Computed values

We ran r2SCAN with half a core hole on an O atom (neighbours Ga at 1.86 Å (which has 4 O), Ga at 1.91 Å (3 O), Zn at 1.99 Å (4 O); 2.02 Å from the defect) at an O vacancy (charge 0; the missing O was bonded to 1 Ga and 3 Zn; nearest metals Ga at 1.4 Å, Zn at 2.0 Å, Zn at 2.4 Å, Zn at 2.5 Å and Ga at 3.4 Å) in amorphous Ga-Zn-O with Ga:Zn = 1:2 (remark: such values missed their lab check; a learned potential made the glass; includes a lasting rearrangement of the glass) and found that its E_onset(with defect) − E_onset(without defect) for the same atom's O K-edge absorption is -0.68 eV and its O K-edge XANES centroid shift (same atom, with defect minus without) is -0.39 eV.

We ran LAK with a full core hole on r2SCAN geometries on an O atom (of a hydroxyl; neighbours Ga at 1.87 Å (which has 4 O), Ga at 1.96 Å (6 O); H at 0.976 Å; 0.98 Å from the defect) at interstitial H (charge +1; as a hydroxyl; nearest metals Ga at 2.4 Å, Ga at 2.5 Å, In at 3.0 Å, Ga at 3.2 Å and Ga at 3.3 Å) in amorphous In-Ga oxide (In:Ga = 1:2) (remark: such values missed their lab check; a learned potential made the glass; includes a lasting rearrangement of the glass) and found that its E_onset(with defect) − E_onset(without defect) for the same atom's O K-edge absorption is 2.27 eV and its O K-edge XANES centroid shift (same atom, with defect minus without) is 0.91 eV.

We ran LAK with a full core hole on r2SCAN geometries on the O atom (of those within 4 Å) whose 1s level changes most at an O vacancy (charge 0) in amorphous phase of In-Ga-Zn-O with 4:1:1 cation stoichiometry (remark: such values missed their lab check; a learned potential made the glass; some sites may ionize in a larger cell; some sites aren't minima in HSE06; some sites include a lasting rearrangement of the glass) and found that its O K-edge XANES onset energy shift with respect to the same atom in the defect-free host, 25-site average is -0.30 eV, its shift in the O K-edge onset energy relative to the same atom in the defect-free structure, lowest value among 25 sites is -0.88 eV, its O K-edge absorption onset shift relative to the same atom without the defect, maximum over 25 sites is 0.54 eV, its O K-edge NEXAFS onset shift scatter (1σ, N = 25 sites) is 0.34 eV, its average defect-induced shift in the oxygen K-edge absorption onset over the 4 sites with 2 In and 1 Ga bonded neighbours, each referenced to the same atom without the defect is -0.21 eV and its average defect-induced shift in the oxygen K-edge absorption onset over the 3 sites with 2 In and 1 Zn bonded neighbours, each referenced to the same atom without the defect is -0.50 eV.

When an O atom (neighbours Ga at 1.88 Å (which has 4 O), Ga at 1.90 Å (4 O), Ga at 1.93 Å (4 O); 3.81 Å from the defect) at an O vacancy (charge +2; the missing O was bonded to 3 Ga; nearest metals Ga at 1.7 Å, Ga at 2.1 Å, Ga at 2.2 Å, Ga at 2.5 Å and Ga at 3.3 Å) in amorphous In-Ga-O with In:Ga = 1:5 is calculated with r2SCAN with half a core hole (remark: such values missed their lab check; a learned potential made the glass), the E_onset(with defect) − E_onset(without defect) for the same atom's O K-edge absorption is 0.60 eV and the O K-edge XANES centroid shift (same atom, with defect minus without) is -0.13 eV.

We ran LAK with a full core hole on r2SCAN geometries on an O atom (neighbours In at 2.12 Å (which has 6 O), In at 2.15 Å (3 O), In at 2.19 Å (6 O); 3.67 Å from the defect) at an O vacancy (charge 0; the missing O was bonded to 4 In; nearest metals In at 1.8 Å, In at 2.1 Å, In at 2.3 Å, In at 2.7 Å and Ga at 3.7 Å) in amorphous In-Ga-O with In:Ga = 2:1 (remark: such values missed their lab check; a learned potential made the glass) and found that its E_onset(with defect) − E_onset(without defect) for the same atom's O K-edge absorption is 0.06 eV and its O K-edge XANES centroid shift (same atom, with defect minus without) is -0.07 eV.

We ran r2SCAN with half a core hole on an O atom (neighbours Ga at 1.84 Å (which has 4 O), Ga at 1.91 Å (5 O), In at 2.22 Å (5 O); 2.49 Å from the defect) at an O vacancy (charge 0; the missing O was bonded to 1 In and 2 Ga; nearest metals Ga at 1.5 Å, In at 1.9 Å, Ga at 2.4 Å, Ga at 3.3 Å and Ga at 3.7 Å) in amorphous phase of In-Ga-Zn-O with 2:3:1 cation stoichiometry (remark: such values missed their lab check; a learned potential made the glass) and found that its E_onset(with defect) − E_onset(without defect) for the same atom's O K-edge absorption is -0.29 eV and its O K-edge XANES centroid shift (same atom, with defect minus without) is -0.19 eV.

When an O atom (neighbours Zn at 2.06 Å (which has 4 O), In at 2.17 Å (5 O), In at 2.22 Å (6 O), In at 2.33 Å (5 O); 2.49 Å from the defect) at an O vacancy (charge 0; the missing O was bonded to 3 In and 1 Zn; nearest metals In at 2.1 Å, Zn at 2.1 Å, In at 2.1 Å, In at 2.4 Å and In at 3.8 Å) in amorphous In-Zn-O with In:Zn = 5:1 is calculated with LAK with a full core hole on r2SCAN geometries (remark: such values missed their lab check; a learned potential made the glass; it may ionize in a larger cell), the E_onset(with defect) − E_onset(without defect) for the same atom's O K-edge absorption is -0.20 eV and the O K-edge XANES centroid shift (same atom, with defect minus without) is -0.39 eV.

We ran LAK with a full core hole on r2SCAN geometries on an O atom (neighbours Ga at 1.90 Å (which has 5 O), Zn at 1.93 Å (4 O), Zn at 1.97 Å (5 O), In at 2.64 Å (5 O); 2.66 Å from the defect) at an O vacancy (charge +2; the missing O was bonded to 2 In, 1 Ga and 1 Zn; nearest metals In at 2.4 Å, In at 2.5 Å, Ga at 2.6 Å, Zn at 2.9 Å and Zn at 3.0 Å) in amorphous phase of In-Ga-Zn-O with 3:2:1 cation stoichiometry (remark: such values missed their lab check; a learned potential made the glass) and found that its E_onset(with defect) − E_onset(without defect) for the same atom's O K-edge absorption is -0.55 eV and its O K-edge XANES centroid shift (same atom, with defect minus without) is -0.06 eV.

We ran r2SCAN with a full core hole on an O atom (neighbours Ga at 1.88 Å (which has 4 O), Ga at 1.88 Å (4 O), Ga at 2.03 Å (5 O); 3.34 Å from the defect) at an O vacancy (charge 0; the missing O was bonded to 2 Ga and 2 Zn; nearest metals Zn at 2.1 Å, Ga at 2.2 Å, Ga at 2.2 Å, Zn at 2.3 Å and Ga at 3.5 Å) in amorphous Ga-Zn-O with Ga:Zn = 2:1 (remark: such values missed their lab check; a learned potential made the glass) and found that its E_onset(with defect) − E_onset(without defect) for the same atom's O K-edge absorption is -0.63 eV and its O K-edge XANES centroid shift (same atom, with defect minus without) is 0.37 eV.

When an O atom (of a hydroxyl; neighbours Ga at 1.83 Å (which has 4 O), Zn at 2.00 Å (4 O); H at 1.035 Å; 1.04 Å from the defect) at interstitial H (charge +1; as a hydroxyl; nearest metals Ga at 2.3 Å, Zn at 2.3 Å, Ga at 2.4 Å, Ga at 2.6 Å and Zn at 2.8 Å) in amorphous Ga-Zn-O with Ga:Zn = 1:1 is calculated with r2SCAN with half a core hole (remark: such values missed their lab check; a learned potential made the glass), the E_onset(with defect) − E_onset(without defect) for the same atom's O K-edge absorption is 1.88 eV and the O K-edge XANES centroid shift (same atom, with defect minus without) is 1.33 eV.

We ran r2SCAN with a full core hole on an O atom (neighbours Zn at 1.86 Å (which has 3 O), Ga at 1.92 Å (4 O), Zn at 2.14 Å (5 O), In at 2.27 Å (5 O); 3.47 Å from the defect) at an O vacancy (charge +2; the missing O was bonded to 1 In and 2 Zn; nearest metals Zn at 2.6 Å, Zn at 2.7 Å, In at 3.1 Å, Zn at 3.5 Å and Ga at 3.6 Å) in amorphous InGaZnO4 (cooled at 270 K/ps) (remark: such values missed their lab check; a learned potential made the glass; includes a lasting rearrangement of the glass) and found that its E_onset(with defect) − E_onset(without defect) for the same atom's O K-edge absorption is -0.03 eV and its O K-edge XANES centroid shift (same atom, with defect minus without) is 0.10 eV.

We ran r2SCAN with half a core hole on an O atom (neighbours In at 2.12 Å (which has 5 O), In at 2.22 Å (6 O), In at 2.26 Å (6 O), In at 2.26 Å (6 O); 2.33 Å from the defect) at an O vacancy (charge +2; the missing O was bonded to 2 In and 1 Ga; nearest metals Ga at 2.3 Å, In at 2.5 Å, In at 2.5 Å, Ga at 2.6 Å and In at 2.9 Å) in amorphous In-Ga-O with In:Ga = 3:1 (remark: such values missed their lab check; a learned potential made the glass) and found that its E_onset(with defect) − E_onset(without defect) for the same atom's O K-edge absorption is -0.08 eV and its O K-edge XANES centroid shift (same atom, with defect minus without) is -0.37 eV.

We ran r2SCAN with a full core hole on an O atom (neighbours In at 2.10 Å (which has 3 O), In at 2.10 Å (5 O), In at 2.24 Å (6 O); 2.3 Å from the defect) at an O vacancy (charge 0; the missing O was bonded to 4 In; nearest metals In at 1.4 Å, In at 2.0 Å, In at 2.4 Å, In at 2.8 Å and Zn at 3.7 Å) in amorphous In-Zn-O with In:Zn = 2:1 (remark: such values missed their lab check; a learned potential made the glass) and found that its E_onset(with defect) − E_onset(without defect) for the same atom's O K-edge absorption is -0.27 eV and its O K-edge XANES centroid shift (same atom, with defect minus without) is 0.11 eV.

We ran r2SCAN with a full core hole on an O atom (neighbours In at 2.13 Å (which has 4 O), In at 2.21 Å (5 O), In at 2.38 Å (6 O), In at 2.40 Å (5 O); 2.5 Å from the defect) at an O vacancy (charge +2; the missing O was bonded to 4 In; nearest metals In at 2.3 Å, In at 2.5 Å, In at 2.5 Å, In at 3.1 Å and In at 3.6 Å) in amorphous phase of In-Ga-Zn-O with 10:1:1 cation stoichiometry (remark: such values missed their lab check; a learned potential made the glass) and found that its E_onset(with defect) − E_onset(without defect) for the same atom's O K-edge absorption is -0.09 eV and its O K-edge XANES centroid shift (same atom, with defect minus without) is -0.31 eV.

When an O atom (of a hydroxyl; neighbours In at 2.09 Å (which has 5 O), In at 2.28 Å (6 O); H at 0.977 Å; 0.98 Å from the defect) at interstitial H (charge +1; as a hydroxyl; nearest metals In at 2.4 Å, In at 2.6 Å, Ga at 2.7 Å, In at 3.1 Å and In at 3.3 Å) in amorphous phase of In-Ga-Zn-O with 2:2:1 cation stoichiometry is calculated with r2SCAN with half a core hole (remark: such values missed their lab check; a learned potential made the glass; includes a lasting rearrangement of the glass), the E_onset(with defect) − E_onset(without defect) for the same atom's O K-edge absorption is 1.47 eV and the O K-edge XANES centroid shift (same atom, with defect minus without) is 1.53 eV.

We ran LAK with a full core hole on r2SCAN geometries on an O atom (neighbours Ga at 1.90 Å (which has 4 O), Zn at 2.02 Å (4 O), In at 2.13 Å (5 O), In at 2.32 Å (5 O); 1.67 Å from the defect) at an O vacancy (charge +2; the missing O was bonded to 2 In, 1 Ga and 1 Zn; nearest metals Ga at 1.6 Å, Zn at 2.1 Å, In at 2.6 Å, In at 2.8 Å and Zn at 3.4 Å) in amorphous phase of In-Ga-Zn-O with 2:1:2 cation stoichiometry (remark: such values missed their lab check; a learned potential made the glass) and found that its E_onset(with defect) − E_onset(without defect) for the same atom's O K-edge absorption is 0.08 eV and its O K-edge XANES centroid shift (same atom, with defect minus without) is -0.08 eV.